rhombohedral GeGa$_2$Te$_4$ (R$\bar{3}$m), (0001) plane strained biaxially by +1.6%
functional: rev-vdW-DF2
density of states within about 0.2 eV of the Fermi level: 0.441 states/eV per atom
mean in-plane stress, positive in tension: 1.015 GPa

NbHfPb$_{2}$O$_{6}$ (#107)
functional: DFT-PBEsol
density of states within about 0.2 eV of the Fermi level: 0.398 states/eV per atom